Task: estimate the r²SCAN result for Sc3GaO (Pm-3m) (remark: metallic, and in good metals electrons carry most of the heat).
Answer: electronic part of the thermal conductivity at 300 K derived from the electrical resistivity via the W–F law 23 W/(m K), Pugh's ductility index (B/G) 1.52, longitudinal acoustic velocity 6.86 km/s, shear-wave speed c$_{s}$ 4.06 km/s, average sound speed v$_{avg}$ 4.50 km/s, Debye temperature 528 K and glass limit of κ$_{lat}$ 1.3 W/(m K)

Q: What does r²SCAN give for B$_{2}$LaRhRu$_{2}$ (Cmmm, No. 65) (remark: metallic, and in good metals electrons carry most of the heat)?
A: The electronic part of the thermal conductivity at 300 K derived from the electrical resistivity via the W–F law is 26 W/(m K), the Pugh's ductility index (B/G) is 2.01, the longitudinal acoustic velocity is 6.18 km/s, the shear-wave speed c$_{s}$ is 3.38 km/s, the average sound speed v$_{avg}$ is 3.77 km/s, the Debye temperature is 470 K and the glass limit of κ$_{lat}$ is 1.3 W/(m K).

Q: What does r2SCAN+rVV10 give for Sr2NiCuSb2 (P-6m2) (remark: metallic, and in good metals electrons carry most of the heat)?
A: The Wiedemann–Franz estimate of the electron thermal conductivity in r2SCAN at 300 K is 30 W/(m K), the Pugh's ductility index (B/G) is 1.78, the longitudinal acoustic velocity is 4.21 km/s, the shear-wave speed c$_{s}$ is 2.38 km/s, the average sound speed v$_{avg}$ is 2.65 km/s, the Debye temperature is 269 K and the glass limit of κ$_{lat}$ is 0.58 W/(m K).

Q: What does r²SCAN give for As$_{2}$HfNi$_{4}$ (P4$_{2}$/mnm, No. 136) (remark: metallic, and in good metals electrons carry most of the heat)?
A: The electronic part of the thermal conductivity at 300 K derived from the electrical resistivity via the W–F law is 15 W/(m K), the Pugh's ductility index (B/G) is 2.96, the longitudinal acoustic velocity is 5.20 km/s, the shear-wave speed c$_{s}$ is 2.51 km/s, the average sound speed v$_{avg}$ is 2.82 km/s, the Debye temperature is 357 K and the glass limit of κ$_{lat}$ is 1.0 W/(m K).